Calculated properties

Task: estimate the GGA-PBEsol result for a neutral Zr-on-Al antisite (site 1 of 4) in YZr3Al8 (space group P3m1) (36-atom cell).
Answer: N(E) within ~0.4 eV of EF 0.503 states/eV per atom

Task: estimate the GGA-PBEsol result for substitutional tungsten on the titanium site (W_Ti) (site 3 of 3) in Ti5RhPd4 (space group P4/mmm) (substitution level 1/20).
Answer: N(E) within ~0.4 eV of EF 1.107 states/eV per atom

Task: estimate the DFT-LDA result for V3Pd2 (space group I4/mmm).
Answer: N(E) within ~0.4 eV of EF 0.903 states/eV per atom

Task: estimate the r²SCAN result for a neutral germanium vacancy defect (Vac_Ge) (site 3 of 4) in Hf5Ti5Ge6 (space group Amm2) (32-atom simulation cell).
Answer: N(E) within ~0.4 eV of EF 0.667 states/eV per atom

Task: estimate the EV93 result for substitutional antimony on the molybdenum site (Sb_Mo) (site 1 of 3) in WMo5N6 (space group R32) (substitution level 1/20).
Answer: N(E) within ~0.4 eV of EF 0.531 states/eV per atom

Task: estimate the r2SCAN+rVV10 result for substitutional germanium on the carbon site (Ge_C) in Ni6In2C (space group P4/mmm) (substitution level 1/4).
Answer: N(E) within ~0.4 eV of EF 0.676 states/eV per atom

Q: What does GGA-PBEsol give for substitutional lithium on the nickel site (Li_Ni) in Sc4Ni2ZnGa (space group R-3m) (substitution level 1/8)?
A: The N(E) within ~0.4 eV of EF is 0.721 states/eV per atom.

Task: estimate the HSE06+D3(BJ) result for a neutral platinum self-interstitial (Pt_i) in TiPt4Se10 (space group P-3m1) (45-atom simulation cell).
Answer: N(E) within ~0.4 eV of EF 0.117 states/eV per atom

Task: estimate the r2SCAN+SOC result for a neutral indium vacancy defect (Vac_In) (12-fold site) in CaPt2In7 (space group I4/mmm) (30-atom simulation cell).
Answer: N(E) within ~0.4 eV of EF 0.406 states/eV per atom

Q: What does optB88-vdW give for a neutral zinc-on-titanium antisite (Zn_Ti) (site 1 of 4) in Ti8ZnSb2 (space group P-1) (33-atom simulation cell)?
A: The N(E) within ~0.4 eV of EF is 1.126 states/eV per atom.

Task: estimate the r²SCAN result for Pt2CuGa (space group I4/mmm).
Answer: N(E) within ~0.4 eV of EF 0.251 states/eV per atom

Task: estimate the DFT-LDA result for PtPdSn4 (space group P4/mmm).
Answer: N(E) within ~0.4 eV of EF 0.393 states/eV per atom

Task: estimate the WC result for substitutional gold on the titanium site (Au_Ti) in L12 TiPt3 (space group Pm-3m) (dopant: Au, 25%).
Answer: N(E) within ~0.4 eV of EF 0.603 states/eV per atom

Task: estimate the r2SCAN+SOC result for substitutional silver on the platinum site (Ag_Pt) in Sr6RhPt (space group P-31c) (substitution level 1/4).
Answer: N(E) within ~0.4 eV of EF 0.620 states/eV per atom

Q: What does HSE give for Sr2Au4Ge3As (space group C222)?
A: The N(E) within ~0.4 eV of EF is 0.322 states/eV per atom.

Task: estimate the HISS result for CrPd9Ag2 (space group P4/mmm) (remark: not the ground state).
Answer: N(E) within ~0.4 eV of EF 0.504 states/eV per atom, spin polarization P close to the Fermi level -12.37 % and maximum site-projected spin moment 3.654 Bohr magnetons

Task: estimate the r²SCAN result for substitutional sodium on the aluminum site (Na_Al) in Pt3Al (space group Pm-3m) (substitution level 1/8).
Answer: N(E) within ~0.4 eV of EF 0.621 states/eV per atom

Q: What does GGA-PBEsol give for AgAu5In2 (space group C2) (remark: doubtful)?
A: The N(E) within ~0.4 eV of EF is 0.332 states/eV per atom.

Task: estimate the HISS result for a neutral Zr vacancy (next to 12 Cr and 4 Zr) in Zr3Cr8Al (space group P3m1) (36-atom cell).
Answer: N(E) within ~0.4 eV of EF 0.676 states/eV per atom

Q: What does HSE give for MgInBi (space group Pnma) (remark: doubtful)?
A: The N(E) within ~0.4 eV of EF is 0.169 states/eV per atom.

Task: estimate the HSEsol result for substitutional gold on the palladium site (Au_Pd) (next to 3 Cd and 6 La) in LaPdCd (space group P31m) (substitution level 1/9).
Answer: N(E) within ~0.4 eV of EF 0.598 states/eV per atom

Q: What does OFR2 give for substitutional rhodium on the cobalt site (Rh_Co) in Zr3Co2PtAl3 (space group P-62m) (substitution level 1/6)?
A: The N(E) within ~0.4 eV of EF is 0.578 states/eV per atom.

Task: estimate the optPBE-vdW result for Ti3AlC (space group Cmcm).
Answer: N(E) within ~0.4 eV of EF 0.718 states/eV per atom

Task: estimate the DFT-LDA result for substitutional manganese on the nickel site (Mn_Ni) in Cu3Au-type Ni3In (dopant: Mn, 16.7%).
Answer: N(E) within ~0.4 eV of EF 0.814 states/eV per atom, spin polarization P close to the Fermi level -34.81 %, net spin magnetization integrated over the cell 4.916 Bohr magnetons and maximum site-projected spin moment 3.468 Bohr magnetons